First-principles data

alpha-Mg3Sb2, -0.8% uniaxial strain along [0001] by LDA => ΔE vs. the undeformed cell 0.404 meV/atom, σ_uniaxial (tensile > 0) -0.625 GPa